DFT results

| Compound | Symmetry | Method | Remark | Result |
|---|---|---|---|---|
| ZnGaAlSe4 | I-4 | r²SCAN | - | electron DOS mass mde 0.20 m_0; 300 K effective density of conduction-band states NC 2.2e+18 cm⁻³; energy offset of the second conduction band from the first 0.79 eV; valence-band hole effective mass 0.70 m_0; density-of-states mass md* for holes 2.5 m_0; effective density of states in the valence band at room temperature 9.9e+19 cm⁻³ |
| ScHfZn3 | Cmcm | r²SCAN | - | interband part of Im ε(ω) at a photon energy of 3 eV 8.6; interband part of Im ε(ω) at a photon energy of 5 eV 10 |
| KLiSnF6 | P-31c | r2SCAN + SOC | - | VB spin splitting 0.00 meV; linear spin-splitting coefficient for holes 0.00 eV Å; energy separation of the spin-split conduction bands 0.00 meV; linear spin-splitting coefficient of the conduction band 0.00 eV Å |
| VAs | Cmcm | r²SCAN | With all its spins parallel, the crystal lies 173 meV per spin above this order in r2SCAN, which is far more than in the model. So its spins don't follow the model, and none of these values can be relied on | average spin moment per V atom including induced moments 1.6 μ_B |
| Sr4GaSn | C2/c | r²SCAN | - | number of electrons in occupied 5p states per Sn atom 4.4; band center ε_5p − EF of occupied Sn states -1.41 eV |
| Sc2Rh3Ga2 | C2/m | r²SCAN | - | interband part of Im ε(ω) at a photon energy of 0.5 eV 33; interband part of Im ε(ω) at a photon energy of 0.75 eV 33; interband part of Im ε(ω) at a photon energy of 1 eV 29; interband part of Im ε(ω) at a photon energy of 1.25 eV 28; interband part of Im ε(ω) at a photon energy of 1.5 eV 23; interband part of Im ε(ω) at a photon energy of 2 eV 19 |
| Au2GaSn8 | C2/m | r²SCAN | - | ρλ product along the least favorable axis 18.4 ×10⁻¹⁶ Ω m² |
| RbNiVS3 | P21/m | r²SCAN | - | T_Curie 268 K; magnetic ordering temperature in the mean-field approximation 426 K; Weiss temperature 426 K; bandwidth of the spin-wave dispersion 210 meV |